Calculated properties

Task: estimate the r2SCAN+rVV10 result for BaSeF (Cmce, orthorhombic).
Answer: volumetric mass density 5.17 g/cc, energy above the convex hull of competing phases 26 meV/atom and E_coh 4.86 eV/atom

Q: What does r²SCAN give for V25O32 (C2)?
A: The volumetric mass density is 5.08 g/cc, the energy above the convex hull of competing phases is 10 meV/atom and the E_coh is 6.15 eV/atom.

Task: estimate the r2SCAN+rVV10 result for CoPS (P213).
Answer: volumetric mass density 5.17 g/cc, energy above the convex hull of competing phases 13 meV/atom and E_coh 4.50 eV/atom
When CoPS (pyrite-type derivative, tetragonal) is measured, the density is 5.08 g/cm³ (298 K, X-ray density).

Q: What does r²SCAN give for zinc hexafluorostannate (ZnSnF6) (R-3, rhombohedral)?
A: The volumetric mass density is 4.66 g/cc, the energy above the convex hull of competing phases is -78 meV/atom and the E_coh is 3.94 eV/atom.

Task: estimate the r²SCAN result for Fe3Co4Si (P4/mmm, tetragonal).
Answer: volumetric mass density 7.97 g/cc, energy above the convex hull of competing phases 15 meV/atom, E_coh 5.00 eV/atom and DOS at the Fermi level 0.27 per eV per atom

Task: estimate the r2SCAN+rVV10 result for C4N4S3 (Pbcn, orthorhombic).
Answer: volumetric mass density 1.96 g/cc, energy above the convex hull of competing phases 564 meV/atom and E_coh 4.84 eV/atom

Task: estimate the r²SCAN result for Ti4MoC5 (R-3m, rhombohedral).
Answer: volumetric mass density 5.68 g/cc, energy above the convex hull of competing phases 48 meV/atom, E_coh 7.04 eV/atom and DOS at the Fermi level 0.21 per eV per atom

Q: What does r2SCAN+U give for ZnMnS2 (P3m1, trigonal)?
A: The volumetric mass density is 3.66 g/cc and the energy above the convex hull of competing phases is 16 meV/atom.

Q: What does r2SCAN+U give for Ni4(PO4)3 (I-42d, tetragonal)?
A: The volumetric mass density is 4.45 g/cc, the energy above the convex hull of competing phases is 42 meV/atom and the DOS at the Fermi level is 0.36 per eV per atom.

Task: estimate the r²SCAN result for ErCu4Hg (F-43m, cubic).
Answer: volumetric mass density 11.53 g/cc, energy above the convex hull of competing phases -47 meV/atom and DOS at the Fermi level 0.45 per eV per atom

Task: estimate the r²SCAN result for CoAl3O6 (R3, rhombohedral).
Answer: volumetric mass density 4.60 g/cc, energy above the convex hull of competing phases 24 meV/atom and E_coh 6.04 eV/atom

Task: estimate the r²SCAN result for Ti2NbSi (Cmcm, orthorhombic).
Answer: volumetric mass density 5.52 g/cc, energy above the convex hull of competing phases 26 meV/atom, E_coh 5.63 eV/atom and DOS at the Fermi level 0.66 per eV per atom